Q: What does AMSET without the carriers' screening of phonons (r2SCAN's bands fitted to HSE06's, with spin-orbit coupling) give for dialuminum trisulfide (Al$_2$S$_3$) in No. 167?
A: The AMSET-calculated hole mobility μ$_h$ at 600 K is 9 cm²/(V s), the maximum p-type power factor at 600 K from AMSET is 11.5 μW/(cm K²), the Seebeck coefficient calculated with AMSET at 600 K and a hole concentration of 10¹⁹ cm⁻³ is 471 μV/K, the dimensionless figure of merit at 600 K, optimized over hole concentration, for an assumed phonon thermal conductivity is 0.49, the AMSET hole mobility along the second-best axis at 600 K is 9 cm²/(V s) and the intrinsic hole–polar-phonon scattering rate at 600 K is 182.6 per ps.

Q: What does AMSET without the carriers' screening of phonons (r2SCAN's bands fitted to HSE06's, with spin-orbit coupling) give for zinc thioindate (ZnIn$_2$S$_4$) in No. 160?
A: The AMSET-calculated hole mobility μ$_h$ at 600 K is 8 cm²/(V s), the maximum p-type power factor at 600 K from AMSET is 8.2 μW/(cm K²), the Seebeck coefficient calculated with AMSET at 600 K and a hole concentration of 10¹⁹ cm⁻³ is 439 μV/K, the dimensionless figure of merit at 600 K, optimized over hole concentration, for an assumed phonon thermal conductivity is 0.40, the AMSET hole mobility along the second-best axis at 600 K is 13 cm²/(V s) and the intrinsic hole–polar-phonon scattering rate at 600 K is 197.4 per ps.

Q: What does AMSET without the carriers' screening of phonons (r2SCAN's bands fitted to HSE06's, without spin-orbit coupling) give for ordered Mg$_{0.25}$Cd$_{0.75}$Se in No. 215 (temperature: 600, bands: hse06, carriers: holes, doping: 19)?
A: The AMSET-calculated hole mobility μ$_h$ at 600 K is 7 cm²/(V s), the AMSET hole mobility along the second-best axis at 600 K is 7 cm²/(V s), the relative contribution of polar optical phonons to hole scattering in the pure crystal at 600 K is 92 %, the intrinsic hole–polar-phonon scattering rate at 600 K is 261.7 per ps, the μ$_p$ from AMSET at 600 K and 10¹⁹ holes/cm³ is 6 cm²/(V s) and the electrical conductivity σ computed with AMSET for 10¹⁹ cm⁻³ hole doping at 600 K is 10 S/cm.

Q: What does AMSET without the carriers' screening of phonons (r2SCAN's bands fitted to HSE06's, with spin-orbit coupling) give for chalcopyrite lithium selenoindate in No. 122?
A: The AMSET-calculated hole mobility μ$_h$ at 600 K is 7 cm²/(V s), the maximum p-type power factor at 600 K from AMSET is 7.6 μW/(cm K²), the Seebeck coefficient calculated with AMSET at 600 K and a hole concentration of 10¹⁹ cm⁻³ is 441 μV/K, the dimensionless figure of merit at 600 K, optimized over hole concentration, for an assumed phonon thermal conductivity is 0.35, the AMSET hole mobility along the second-best axis at 600 K is 7 cm²/(V s) and the intrinsic hole–polar-phonon scattering rate at 600 K is 240.0 per ps.

Q: What does AMSET without the carriers' screening of phonons (r2SCAN's bands fitted to HSE06's, with spin-orbit coupling) give for CuBe2GaTe4 in I-42m?
A: The AMSET-calculated hole mobility μ$_h$ at 600 K is 97 cm²/(V s), the maximum p-type power factor at 600 K from AMSET is 22.1 μW/(cm K²), the Seebeck coefficient calculated with AMSET at 600 K and a hole concentration of 10¹⁹ cm⁻³ is 330 μV/K, the dimensionless figure of merit at 600 K, optimized over hole concentration, for an assumed phonon thermal conductivity is 0.74, the AMSET hole mobility along the second-best axis at 600 K is 101 cm²/(V s) and the intrinsic hole–polar-phonon scattering rate at 600 K is 36.8 per ps.

Task: estimate the AMSET without the carriers' screening of phonons (r2SCAN's bands fitted to HSE06's, with spin-orbit coupling) result for ordered CdGe$_{0.5}$Si$_{0.5}$P$_2$ in No. 82.
Answer: AMSET-calculated hole mobility μ$_h$ at 600 K 58 cm²/(V s), maximum p-type power factor at 600 K from AMSET 29.1 μW/(cm K²), Seebeck coefficient calculated with AMSET at 600 K and a hole concentration of 10¹⁹ cm⁻³ 392 μV/K, dimensionless figure of merit at 600 K, optimized over hole concentration, for an assumed phonon thermal conductivity 0.86, AMSET hole mobility along the second-best axis at 600 K 52 cm²/(V s) and intrinsic hole–polar-phonon scattering rate at 600 K 49.7 per ps

Task: estimate the AMSET without the carriers' screening of phonons (r2SCAN's bands fitted to HSE06's, with spin-orbit coupling) result for AgCd$_2$AlS$_4$ in No. 121.
Answer: AMSET-calculated hole mobility μ$_h$ at 600 K 2 cm²/(V s), maximum p-type power factor at 600 K from AMSET 8.7 μW/(cm K²), Seebeck coefficient calculated with AMSET at 600 K and a hole concentration of 10¹⁹ cm⁻³ 606 μV/K, dimensionless figure of merit at 600 K, optimized over hole concentration, for an assumed phonon thermal conductivity 0.45, AMSET hole mobility along the second-best axis at 600 K 2 cm²/(V s) and intrinsic hole–polar-phonon scattering rate at 600 K 437.8 per ps

Q: What does AMSET without the carriers' screening of phonons (r2SCAN's bands fitted to HSE06's, with spin-orbit coupling) give for Bi3InSe6 in R3m?
A: The AMSET-calculated hole mobility μ$_h$ at 600 K is 60 cm²/(V s), the maximum p-type power factor at 600 K from AMSET is 2.2 μW/(cm K²), the Seebeck coefficient calculated with AMSET at 600 K and a hole concentration of 10¹⁹ cm⁻³ is 140 μV/K, the dimensionless figure of merit at 600 K, optimized over hole concentration, for an assumed phonon thermal conductivity is 0.11, the AMSET hole mobility along the second-best axis at 600 K is 65 cm²/(V s) and the intrinsic hole–polar-phonon scattering rate at 600 K is 112.8 per ps.